{"compound": "ZnNb4S8", "space_group": "F-43m", "method": "r2SCAN with the gap of HSE06, with independent particles", "imaginary refractive index k of the film at 193 nm": 2.21, "n (film, λ = 193 nm)": 2.53, "film thickness required to reach an optical density of 3 at 193 nm [nm]": 46}
{"compound": "NbV2O7", "space_group": "Pa-3, #205", "method": "r2SCAN, with independent particles", "imaginary refractive index k of the film at 193 nm": 1.05, "n (film, λ = 193 nm)": 1.54}
{"compound": "Bi3SbTe6", "space_group": "P21/m, #11", "method": "r2SCAN+rVV10 with the gap of HSE06, with independent particles", "imaginary refractive index k of the film at 193 nm": 1.45, "n (film, λ = 193 nm)": 1.01}
{"compound": "YTh2Sn2S3", "space_group": "I4/mmm, #139", "method": "r2SCAN+rVV10, with independent particles", "imaginary refractive index k of the film at 193 nm": 1.97, "n (film, λ = 193 nm)": 1.95, "film thickness required to reach an optical density of 3 at 193 nm [nm]": 54}
{"compound": "AlSb3O6", "space_group": "P21, #4", "method": "r2SCAN+rVV10 with the gap of HSE06, with independent particles", "imaginary refractive index k of the film at 193 nm": 1.08, "n (film, λ = 193 nm)": 2.22}
{"compound": "CoFe2TeSe2", "space_group": "Pmmn, #59", "method": "r2SCAN with the gap of HSE06, with independent particles", "imaginary refractive index k of the film at 193 nm": 1.18, "n (film, λ = 193 nm)": 2.18}
{"compound": "FePdP", "space_group": "Pnma, #62", "method": "r2SCAN, with independent particles", "imaginary refractive index k of the film at 193 nm": 1.83, "n (film, λ = 193 nm)": 2.14}
{"compound": "Nd2WO6", "space_group": "P212121, #19", "method": "r2SCAN+U with the gap of HSE06, with independent particles", "imaginary refractive index k of the film at 193 nm": 1.22, "n (film, λ = 193 nm)": 2.18}
{"compound": "NaCa3Gd4Ti3Ta4NbO28", "space_group": "P1, #1", "method": "r2SCAN with the gap of HSE06, with independent particles", "imaginary refractive index k of the film at 193 nm": 1.09, "n (film, λ = 193 nm)": 2.52}
{"compound": "Nb5AlSn2", "space_group": "I4/mcm, #140", "method": "r2SCAN, with independent particles", "imaginary refractive index k of the film at 193 nm": 1.97, "n (film, λ = 193 nm)": 1.98, "film thickness required to reach an optical density of 3 at 193 nm [nm]": 54}
{"compound": "MnRhSn", "space_group": "P63/mmc", "method": "r2SCAN, with independent particles", "imaginary refractive index k of the film at 193 nm": 1.89, "n (film, λ = 193 nm)": 1.93, "film thickness required to reach an optical density of 3 at 193 nm [nm]": 56}
{"compound": "CaY4ReIr2AlH24", "space_group": "P3m1, #156", "method": "r2SCAN with the gap of HSE06, with independent particles", "imaginary refractive index k of the film at 193 nm": 1.31, "n (film, λ = 193 nm)": 2.33}
{"compound": "GaHfNbO6", "space_group": "P21/c, #14", "method": "r2SCAN with the gap of HSE06, with independent particles", "imaginary refractive index k of the film at 193 nm": 0.91, "n (film, λ = 193 nm)": 2.81}
{"compound": "GaTiTaO6", "space_group": "P42nm", "method": "r2SCAN with the gap of HSE06, with independent particles", "imaginary refractive index k of the film at 193 nm": 0.93, "n (film, λ = 193 nm)": 2.34}
{"compound": "Sc2Ni6Ga", "space_group": "C2/m, #12", "method": "r2SCAN, with independent particles", "imaginary refractive index k of the film at 193 nm": 1.82, "n (film, λ = 193 nm)": 1.07}
{"compound": "ReP3", "space_group": "Pnma", "method": "r2SCAN with the gap of HSE06, with independent particles", "imaginary refractive index k of the film at 193 nm": 3.21, "n (film, λ = 193 nm)": 2.20}
{"compound": "BaOs2Ir2B4", "space_group": "P-4, #81", "method": "r2SCAN, with independent particles", "imaginary refractive index k of the film at 193 nm": 1.79, "n (film, λ = 193 nm)": 1.86, "film thickness required to reach an optical density of 3 at 193 nm [nm]": 60}
{"compound": "TiTa2W2N3", "space_group": "I4/mmm, #139", "method": "r2SCAN, with independent particles", "imaginary refractive index k of the film at 193 nm": 2.42, "n (film, λ = 193 nm)": 2.32, "film thickness required to reach an optical density of 3 at 193 nm [nm]": 43}
{"compound": "CsTi2SbO6", "space_group": "P-3, #147", "method": "r2SCAN with the gap of HSE06, with independent particles", "imaginary refractive index k of the film at 193 nm": 1.20, "n (film, λ = 193 nm)": 2.11}
{"compound": "HgIn2Se2Br3", "space_group": "P-1", "method": "r2SCAN+rVV10 with the gap of HSE06, with independent particles", "imaginary refractive index k of the film at 193 nm": 1.45, "n (film, λ = 193 nm)": 2.24}
{"compound": "Ru4GaGe3", "space_group": "P4/mmm, #123", "method": "r2SCAN+rVV10, with independent particles", "imaginary refractive index k of the film at 193 nm": 1.85, "n (film, λ = 193 nm)": 2.91, "film thickness required to reach an optical density of 3 at 193 nm [nm]": 54}
{"compound": "HfTa3Ir4Sn4", "space_group": "P-43m, #215", "method": "r2SCAN, with independent particles", "imaginary refractive index k of the film at 193 nm": 2.88, "n (film, λ = 193 nm)": 1.87, "film thickness required to reach an optical density of 3 at 193 nm [nm]": 36}
{"compound": "Re3Ni", "space_group": "P63/mmc, #194", "method": "r2SCAN, with independent particles", "imaginary refractive index k of the film at 193 nm": 2.88, "n (film, λ = 193 nm)": 1.21, "film thickness required to reach an optical density of 3 at 193 nm [nm]": 38}
{"compound": "W3Ge", "space_group": "Pm-3n, #223", "method": "r2SCAN, with independent particles", "imaginary refractive index k of the film at 193 nm": 2.67, "n (film, λ = 193 nm)": 1.99, "film thickness required to reach an optical density of 3 at 193 nm [nm]": 39}
{"compound": "CaYSbS", "space_group": "R3m, #160", "method": "r2SCAN, with independent particles", "imaginary refractive index k of the film at 193 nm": 1.83, "n (film, λ = 193 nm)": 1.97}
{"compound": "Mn3ScO6", "space_group": "Ibca, #73", "method": "r2SCAN with the gap of HSE06, with independent particles", "imaginary refractive index k of the film at 193 nm": 1.00, "n (film, λ = 193 nm)": 2.42}
{"compound": "Sb3AsO6", "space_group": "R-3m, #166", "method": "r2SCAN+rVV10 with the gap of HSE06, with independent particles", "imaginary refractive index k of the film at 193 nm": 1.43, "n (film, λ = 193 nm)": 2.47}
{"compound": "rutile SnO2", "space_group": "P42/mnm", "method": "r2SCAN with the gap of HSE06, with independent particles", "imaginary refractive index k of the film at 193 nm": 0.31, "n (film, λ = 193 nm)": 2.15}
{"compound": "Cu2V2O7", "space_group": "Fdd2, #43", "method": "r2SCAN+U with the gap of HSE06, with independent particles", "imaginary refractive index k of the film at 193 nm": 1.04, "n (film, λ = 193 nm)": 2.16}
{"compound": "GaNbO4", "space_group": "C2/m", "method": "r2SCAN with the gap of HSE06, with independent particles", "imaginary refractive index k of the film at 193 nm": 0.87, "n (film, λ = 193 nm)": 2.86}
{"compound": "In4GaN5", "space_group": "Cmc21", "method": "r2SCAN+rVV10 with the gap of HSE06, with independent particles", "imaginary refractive index k of the film at 193 nm": 1.24, "n (film, λ = 193 nm)": 2.28}
{"compound": "ScTa3C4", "space_group": "Pm-3m", "method": "r2SCAN, with independent particles", "imaginary refractive index k of the film at 193 nm": 2.12, "n (film, λ = 193 nm)": 1.99, "film thickness required to reach an optical density of 3 at 193 nm [nm]": 50}